- triclinic CaLa₂RhS₂O₄ (P1̄): HSE (remark: doubtful: it includes the strain energy of another functional's geometry) energy of formation -2.29 eV/atom
- trigonal LaScPd₂Ga₂ (P3̄m1): PET-MAD-S 1.6 (machine-learned potential) energy of formation -0.91 eV/atom
- InAl2N3 (Cm): GGA-PBEsol energy of formation -0.94 eV/atom
- tetragonal Rh₅Al (P4/mmm): PET-OMat-S (machine-learned potential) energy of formation -0.28 eV/atom
- orthorhombic V₂W₆Sn (Immm): GGA-PBEsol energy of formation 0.12 eV/atom
- CdGa4Sb4S (R3m): r²SCAN energy of formation -0.34 eV/atom
- ZrNbTe4 (C2/m): rev-vdW-DF2 (remark: doubtful: it includes the strain energy of another functional's geometry) energy of formation -0.62 eV/atom
- orthorhombic Mn₃CrGa₂ (Amm2): RPA@r²SCAN energy of formation -0.13 eV/atom
- tetragonal Fr₂MgF₄ (I4/mmm): GGA-PBEsol energy of formation -3.02 eV/atom
- ScHfCoZn (P4mm): r²SCAN energy of formation -0.36 eV/atom
- orthorhombic Ni₃Sn (Pmmn): r²SCAN energy of formation -0.14 eV/atom; vs experiment: Ni3Sn (LT, P63/mmc): formation enthalpy = -0.243 eV/atom (298 K)
- monoclinic SbSeCl (C2/m), two-dimensional (2D) nanosheet, 1L nanosheet: r²SCAN+D3(BJ) energy of formation -0.56 eV/atom
- SnSSe (Pmc21): HSE06+D3(BJ) (remark: doubtful: it includes the strain energy of another functional's geometry) energy of formation -0.51 eV/atom
- monoclinic Pd₈AuSn₂ (C2/m): SOGGA (remark: doubtful: it includes the strain energy of another functional's geometry) energy of formation -0.37 eV/atom
- monoclinic CoRhAs₂P₂ (Pc): WC (remark: doubtful: it includes the strain energy of another functional's geometry) energy of formation -0.55 eV/atom
- tetragonal Ba₂Sr₄Bi₃O₂ (I4/mmm): MACE-MPA-0 (machine-learned potential) energy of formation -1.59 eV/atom